PBEsol on HSE06 geometries predicts that Ga on Zn's site next to N on O's site in InGaZnO4 in P2/m (Ga and Zn ordered in rows, charge +1, spin 1/2, on the O site with 2 Ga and 2 Zn at a mean 2.03 Å, about Cs symmetry) has a net spin magnetization summed over all Ga sites of -0.01 electrons, a net spin magnetization summed over all In sites of 0.00 electrons, a net spin magnetization summed over all N sites of 0.73 electrons, a net spin magnetization summed over all O sites of 0.25 electrons and a net spin magnetization summed over all Zn sites of 0.04 electrons.
HSE06//r2SCAN+rVV10 gives the removal of one surface atom as SiF4(g) on restructured a-SiO₂ with OH groups after adsorption of 4.1 HF molecules per nm² (lateral cell area of 1.45 nm²) (remark: not checked against measurements; a rebuilt layer, which a real surface needn't reach; an upper bound; one patch of a glass that a learned potential made) a removal energy at the easiest site found, with any ligands taken from the surface of 4.32 eV.
r2SCAN+rVV10 gives a freestanding HfO₂ membrane with (101) faces and 5 cation layers, derived from the tetragonal P42/nmc polymorph (indices for (a, b, c) = (3.6, 3.6, 5.2) Å, 1 HCl(ads) per 45 Å² on each side) (remark: not checked against measurements) an avg. M–OH bond length (surface OH, bound to 2 cations) of 2.22 Å and a mean net Bader charge of OH bridging 2 cations at the surface of -0.71 e.
rev-vdW-DF2//r2SCAN+rVV10 predicts that the reaction SiH4(g) + Cl* → H* + SiH3Cl(g) (exchange with a surface group; the two bonds swap partners) at a surface Si atom on Cl-covered Si(001)-2×1, strained by +1.5% in its plane (2.44 nm² cell) (remark: not checked against measurements) has a precursor-state adsorption energy before reaction (negative = bound) of -0.13 eV, a reaction energy with both reactants and products at infinite separation of 0.03 eV, a reaction energy excluding product desorption (separated reactants to adsorbed products) of 0.03 eV and a product desorption energy of 0.00 eV.
transition-state theory on rev-vdW-DF2//r2SCAN+rVV10 gives the reaction SiMe2(nBu)(NMe2) → C8H20NSi* + H* (by C-H scission; SiMe2(nBu)(NMe2) = butyl(dimethylamino)dimethylsilane) on clean Mo(110) (surface cell area 1.12 nm², p = 10 Pa) (remark: this method missed its lab check on sticking probabilities; assumes that the H is carried off; crowded by its periodic images) a base-10 logarithm of the per-site net rate in s⁻¹ at 150 °C, assuming no competing reactions of 4.3, a base-10 logarithm of the per-site net rate in s⁻¹ at 250 °C, assuming no competing reactions of 4.3, a base-10 logarithm of the per-site net rate in s⁻¹ at 350 °C, assuming no competing reactions of 4.2 and a base-10 logarithm of the per-site net rate in s⁻¹ at 450 °C, assuming no competing reactions of 3.9.
harmonic transition-state theory on optB88-vdW//rev-vdW-DF2 gives the reaction CH2CH* → CH2* + CH* on Ru(10-11) (remark: the same calculation in rev-vdW-DF2 missed its lab check on barriers) a log10(kf/s⁻¹) at 200 °C of 5.3, a log10(kf/s⁻¹) at 300 °C of 6.6, a log10(kf/s⁻¹) at 400 °C of 7.6 and a log10 of the reverse reaction rate per site in s⁻¹ at unit coverages and 300 °C of -1.6.
TASK on r2SCAN geometries predicts that SnO2 (P42/mnm) with Hf on 4.17% of the Sn sites (1.1×10²¹ cm⁻³) (periodic array of neutral dopants, at the undoped r2SCAN lattice, no spin-orbit coupling) (remark: not checked against measurements) has an average energy of the resonant Hf d level in the conduction band (VBM = 0) of 5.83 eV, a conduction-band Hf d-level bottom (VBM set to zero) of 5.66 eV, an upper edge of the hafnium d resonance in the conduction band with respect to the valence-band maximum of 6.12 eV, a fractional occupation of the Hf d level in the conduction band of 0.0 % and a Hf-projected weight of the Hf d resonance in the conduction band of 34 %.
RPBE ΔSCF on r2SCAN+rVV10 geometries gives a surface Rh atom (bonded to 9 Rh, and to O and C of the adsorbate; level with the adsorbate-free surface's top heavy atom) beside reacted W(CO)6 (split into C4O4W (on Rh) and 2 × CO (on Rh)) on clean Rh(111) (coverage 1.01 × 10¹⁴ cm⁻²) (remark: its lab check passed, but had no case like this; other products may be lower) a Rh 3d5/2 core-level binding energy (CLBE, Fermi-level reference, aligned to one measured peak) of 307.08 eV and a Rh 3d5/2 chemical shift referenced to the substrate's own Rh 3d5/2 line of -0.14 eV.
HISS + transition-state theory with r2SCAN prefactors predicts that interstitial H in amorphous In-Ga-O with an In/Ga atomic ratio of 1/1 (remark: a learned potential made the glass; the activation energy is too high, to judge by measurements) has a standard deviation over samples of the activation energy of the defect's diffusivity at charge +1, 100 to 400 °C of 0.17 eV.
HSE06 ΔSCF gives an O atom (bonded to 1 Ga at 1.82 Å and 1 Hf at 1.89 Å with an angle of 149°; at the interface) in a stack of HfO₂/GaAs(110) stack (remark: atoms' shifts narrowly missed their lab check; one small model of the interface) an O 1s binding energy shift relative to the average inside the amorphous HfO₂ of -1.46 eV.
PBEsol on rescaled r2SCAN geometries predicts that an unsupported nanowire of diameter 1.06 nm with its axis along [100], made of tetragonal WSi₂ in I4/mmm (W₇Si₁₄ per period, 21 atoms in total) (remark: functionals differ widely on its moments; its moments gain little, and may vanish with more k-points) has a g(EF), electronic density of states per atom at the Fermi level of 0.707 states/(eV atom).
PBEsol predicts that P42/nmc tetragonal Hf₀.₅Zr₀.₅O₂ containing 6.25% gadolinium and 6.25% tantalum on the metal sites (no applied stress, one SQS realization with cell contents Hf₁₄Zr₁₄Gd₂Ta₂O₆₄) (remark: not checked against measurements; 4f levels left out) has a calculated energy band gap (counting any defect levels) of 3.83 eV.
PBEsol + defect scattering theory gives Mn on Co's site in CoSi in P213 (remark: not checked against measurements; only the initial slope, as a whole at.% may add far less; it's magnetic in only some functionals) a Δρ0/c in the dilute limit of 966 μΩ cm per at.%.
r2SCAN predicts that an O atom (bonded to 2 In, 1 Ga and 1 Zn at 1.86 to 2.20 Å) in amorphous InGaZnO_x (In/Ga/Zn molar ratio 3/1/2) (quenched structure 2, no defects) (remark: such values missed their lab check; a learned potential made the glass) has a ¹⁷O NMR quadrupolar coupling parameter C_Q of -2.32 MHz and a quadrupolar asymmetry of 0.55.
scalar-relativistic r2SCAN gives an isolated neutral He–B atom pair (lowest electronic state found, positive when B carries the partial positive charge) a μ(R = 1.2 Å) of -2.76 D, a μ(R = 1.3 Å) of -2.40 D, a μ(R = 1.4 Å) of -2.04 D, a μ(R = 1.5 Å) of -1.69 D, a μ(R = 1.6 Å) of -1.39 D and a μ(R = 1.8 Å) of -0.90 D.
HSE06 on r2SCAN geometries gives an O atom (bonded to 2 In and 2 Zn; 2.51 Å from the defect) at interstitial H (charge +1; as a hydroxyl; nearest metals Ga at 2.4 Å, Zn at 2.5 Å, In at 2.5 Å, Zn at 2.7 Å and In at 2.7 Å) in amorphous InGaZnO_x (In/Ga/Zn molar ratio 4/2/3) (remark: such values missed their lab check; a learned potential made the glass) a ¹⁷O NMR quadrupolar coupling parameter C_Q of -1.59 MHz.
PBE0-D3(BJ)//ωB97X-D3(BJ) gives the gas-phase dissociative electron attachment e⁻ + Ir(OMe) → Ir⁻ + OCH3 (remark: not checked against measurements) a thermochemical threshold Eth(0 K) of 1.26 eV.
ωB97M-V//PBE0-D3(BJ) gives gaseous SnF2 a ground-state spin multiplicity of 1.
rev-vdW-DF2 gives a vacancy of Pt beside a vacancy of Se in free-standing monolayer 1T-PtSe2 (remark: an unsure charge correction; such values missed their lab check) a trap level Et − Ev (+1/+2) of -0.74 eV, a trap depth Ec − Et (+1/+2) of 2.04 eV, a CTL (+2/+1) w.r.t. vacuum of -6.60 eV, a trap level Et − Ev (−2/−1) of 1.96 eV, a trap depth Ec − Et (−2/−1) of -0.65 eV and a CTL (-1/-2) w.r.t. vacuum of -3.90 eV.
r2SCAN gives an O atom (bonded to 4 In; 2.94 Å from the defect) at an O vacancy holding one H (charge +1; as H on metal; the missing O was bonded to 1 In and 2 Ga; nearest metals Ga at 1.7 Å, In at 2.2 Å, Ga at 2.4 Å, Ga at 2.7 Å and Ga at 3.5 Å) in amorphous ternary oxide containing indium and gallium in a mole ratio of 3 to 1 (remark: not checked against measurements; a learned potential made the glass; without the cell's charged background, about 0.2 eV higher per unit of positive charge; with the core hole its sign may differ) an initial-state contribution to the O 1s binding energy shift from the average over O atoms in the defect-free film of 0.00 eV and a ΔEB(O 1s, initial state) with respect to the same site in the defect-free cell of 0.21 eV.